Computed values

| Crystal | Space group | Case | Method | Remark | Result |
|---|---|---|---|---|---|
| Os-Al compound Os2Al3 | I4/mmm | freestanding nanowire (growth direction [110], diameter 0.77 nm), 15 atoms per unit cell, composition Al9Os6, T = 300 K, transport along the wire axis | r2SCAN meta-GGA | not checked against measurements; magnetic here, unlike the bulk, perhaps spuriously; another spin state competes | ballistic electrical conductance for a chemical potential shift of -0.2 eV 5.69 G₀; ballistic electrical conductance for a chemical potential shift of -0.1 eV 5.44 G₀; ballistic electrical conductance for a chemical potential shift of +0.1 eV 4.84 G₀; ballistic electrical conductance for a chemical potential shift of +0.2 eV 3.79 G₀ |
| Pt2Al3 | P-3m1 | free-standing 1.18 nm diameter [2-1-10] nanowire, 29 atoms per repeat, as Al17Pt12, 300 K, current along the wire | PBEsol + non-self-consistent spin-orbit coupling on rescaled r²SCAN geometries | not checked against measurements; partly reconstructed from the ideal cut | ballistic electrical conductance for a chemical potential shift of -0.2 eV 6.81 G₀; ballistic electrical conductance for a chemical potential shift of -0.1 eV 5.52 G₀; ballistic electrical conductance for a chemical potential shift of +0.1 eV 5.53 G₀; ballistic electrical conductance for a chemical potential shift of +0.2 eV 5.18 G₀ |
| Ti-Al compound TiAl | P4/mmm | freestanding nanowire (growth direction [100], diameter 1.28 nm), hkl of the 4-atom cell, Al16Ti16 repeat unit (32 atoms), 300 K, longitudinal conduction | PBEsol on rescaled r²SCAN geometries | not checked against measurements | conductance in the ballistic limit 6.01 G₀; ballistic conductance per unit cross-sectional area 0.364 ×10¹⁵ S/m²; ballistic conductance per area normalized to the bulk value 0.407; electrical conductivity normalized to the bulk value for the same constant relaxation time 0.159; G↑/(G↑ + G↓) in the ballistic limit (↑ = majority spin) 49 % |
| Pd2Al3 | P-3m1 | free-standing 0.74 nm diameter [10-10] nanowire, 20 atoms per repeat, as Al12Pd8, 300 K, current along the wire | RPBE on rescaled r²SCAN geometries | not checked against measurements; partly reconstructed from the ideal cut; a lower structure may have been missed; very sensitive to the Fermi level | ballistic electrical conductance for a chemical potential shift of -0.2 eV 1.15 G₀; ballistic electrical conductance for a chemical potential shift of -0.1 eV 1.14 G₀; ballistic electrical conductance for a chemical potential shift of +0.1 eV 3.39 G₀; ballistic electrical conductance for a chemical potential shift of +0.2 eV 1.99 G₀ |
| Ti | P63/mmc | freestanding nanowire (growth direction [10-10], diameter 1.02 nm), 24 atoms per unit cell, T = 300 K, transport along the wire axis | PBEsol on rescaled r²SCAN geometries | not checked against measurements | conductance in the ballistic limit 4.99 G₀; ballistic conductance per unit cross-sectional area 0.485 ×10¹⁵ S/m²; ballistic conductance per area normalized to the bulk value 0.769; electrical conductivity normalized to the bulk value for the same constant relaxation time 0.335; ballistic conductance fraction max(G↑, G↓)/(G↑ + G↓) 50 % |
| TaAs | I41md | free-standing 1.62 nm diameter [110] nanowire, 58 atoms per repeat, as Ta29As29, 300 K, current along the wire | PBEsol on rescaled r²SCAN geometries | not checked against measurements; partly reconstructed from the ideal cut; a lower structure may have been missed | conductance in the ballistic limit 3.42 G₀; ballistic conductance per unit cross-sectional area 0.129 ×10¹⁵ S/m²; ballistic conductance per area normalized to the bulk value 2.96; electrical conductivity normalized to the bulk value for the same constant relaxation time 0.765 |
| Sc-Al compound ScAl | Pm-3m | freestanding nanowire (growth direction [100], diameter 0.76 nm), 8 atoms per unit cell, composition Al4Sc4, T = 300 K, transport along the wire axis | r2SCAN meta-GGA | not checked against measurements; magnetic here, unlike the bulk, perhaps spuriously; a lower magnetic state may have been missed | conductance in the ballistic limit 2.36 G₀; ballistic conductance per unit cross-sectional area 0.403 ×10¹⁵ S/m²; ballistic conductance per area normalized to the bulk value 1.06; electrical conductivity normalized to the bulk value for the same constant relaxation time 0.743; G↑/(G↑ + G↓) in the ballistic limit (↑ = majority spin) 58 % |
| Cu-Al compound Cu2Al3 | P-3m1 | freestanding nanowire (growth direction [2-1-10], diameter 0.56 nm), 7 atoms per unit cell, composition Al4Cu3, T = 300 K, transport along the wire axis | RPBE on rescaled r²SCAN geometries | not checked against measurements | ballistic electrical conductance for a chemical potential shift of -0.2 eV 2.38 G₀; ballistic electrical conductance for a chemical potential shift of -0.1 eV 2.28 G₀; ballistic electrical conductance for a chemical potential shift of +0.1 eV 2.12 G₀; ballistic electrical conductance for a chemical potential shift of +0.2 eV 2.23 G₀ |
| IrSi | Pnma | free-standing 1.05 nm diameter [010] nanowire, 20 atoms per repeat, as Ir10Si10, 300 K, current along the wire | PBEsol on rescaled r²SCAN geometries | not checked against measurements; functionals differ widely on its moments; its moments gain little, and may vanish with more k-points | ballistic electrical conductance for a chemical potential shift of -0.2 eV 4.84 G₀; ballistic electrical conductance for a chemical potential shift of -0.1 eV 4.86 G₀; ballistic electrical conductance for a chemical potential shift of +0.1 eV 6.30 G₀; ballistic electrical conductance for a chemical potential shift of +0.2 eV 7.28 G₀ |
| Al-Hf compound Al3Hf | I4/mmm | freestanding nanowire (growth direction [001], diameter 0.94 nm), Al3Ti-type (D022), 36 atoms per axial period, composition Al27Hf9, 300 K, transport along the wire | PBEsol + non-self-consistent spin-orbit coupling on rescaled r²SCAN geometries | not checked against measurements; partly reconstructed from the ideal cut; a lower structure may have been missed | ballistic electrical conductance for a chemical potential shift of -0.2 eV 1.87 G₀; ballistic electrical conductance for a chemical potential shift of -0.1 eV 2.16 G₀; ballistic electrical conductance for a chemical potential shift of +0.1 eV 1.33 G₀; ballistic electrical conductance for a chemical potential shift of +0.2 eV 1.76 G₀ |
| hafnium silicide HfSi2 | Cmcm | freestanding nanowire (growth direction [100], diameter 0.47 nm), 4 atoms per unit cell, composition HfSi3, T = 300 K, transport along the wire axis | RPBE on rescaled r²SCAN geometries | not checked against measurements | conductance in the ballistic limit 2.02 G₀; ballistic conductance per unit cross-sectional area 0.867 ×10¹⁵ S/m²; ballistic conductance per area normalized to the bulk value 2.28; electrical conductivity normalized to the bulk value for the same constant relaxation time 2.81; G↑/(G↑ + G↓) in the ballistic limit (↑ = majority spin) 51 % |
| tantalum carbide TaC | Fm-3m | freestanding nanowire (growth direction [110], diameter 0.79 nm), 14 atoms per unit cell, composition Ta7C7, T = 300 K, transport along the wire axis | PBEsol on rescaled r²SCAN geometries | not checked against measurements; functionals differ widely on its moments | conductance in the ballistic limit 5.32 G₀; ballistic conductance per unit cross-sectional area 0.845 ×10¹⁵ S/m²; ballistic conductance per area normalized to the bulk value 0.780; electrical conductivity normalized to the bulk value for the same constant relaxation time 0.234; G↑/(G↑ + G↓) in the ballistic limit (↑ = majority spin) 62 % |
| platinum silicide Pt2Si | I4/mmm | freestanding nanowire (growth direction [001], diameter 0.77 nm), 18 atoms per unit cell, composition Pt12Si6, T = 300 K, transport along the wire axis | PBEsol + non-self-consistent spin-orbit coupling on rescaled r²SCAN geometries | not checked against measurements; run without spin, though it may be magnetic | ballistic electrical conductance for a chemical potential shift of -0.2 eV 0.410 G₀; ballistic electrical conductance for a chemical potential shift of -0.1 eV 1.75 G₀; ballistic electrical conductance for a chemical potential shift of +0.1 eV 2.30 G₀; ballistic electrical conductance for a chemical potential shift of +0.2 eV 1.97 G₀ |
| Ta | Im-3m | freestanding nanowire (growth direction [110], diameter 1.54 nm), 48 atoms per unit cell, T = 300 K, transport along the wire axis | RPBE on rescaled r²SCAN geometries | not checked against measurements; functionals differ widely on its moments | conductance in the ballistic limit 11.6 G₀; ballistic conductance per unit cross-sectional area 0.476 ×10¹⁵ S/m²; ballistic conductance per area normalized to the bulk value 0.282; electrical conductivity normalized to the bulk value for the same constant relaxation time 0.0934 |
| ruthenium silicide Ru2Si | Pnma | freestanding nanowire (growth direction [100], diameter 0.61 nm), 12 atoms per unit cell, composition Ru8Si4, T = 300 K, transport along the wire axis | PBEsol on rescaled r²SCAN geometries | not checked against measurements; functionals differ widely on its moments; very sensitive to the Fermi level | conductance in the ballistic limit 3.03 G₀; ballistic conductance per unit cross-sectional area 0.798 ×10¹⁵ S/m²; ballistic conductance per area normalized to the bulk value 1.55; electrical conductivity normalized to the bulk value for the same constant relaxation time 0.893; ballistic conductance fraction max(G↑, G↓)/(G↑ + G↓) 50 % |
| Al-Ti compound Al3Ti | I4/mmm | freestanding nanowire (growth direction [110], diameter 0.86 nm), Al3Ti-type (D022), 20 atoms per axial period, composition Al15Ti5, 300 K, transport along the wire | RPBE on rescaled r²SCAN geometries | not checked against measurements | ballistic electrical conductance for a chemical potential shift of -0.2 eV 3.03 G₀; ballistic electrical conductance for a chemical potential shift of -0.1 eV 3.67 G₀; ballistic electrical conductance for a chemical potential shift of +0.1 eV 3.30 G₀; ballistic electrical conductance for a chemical potential shift of +0.2 eV 3.03 G₀ |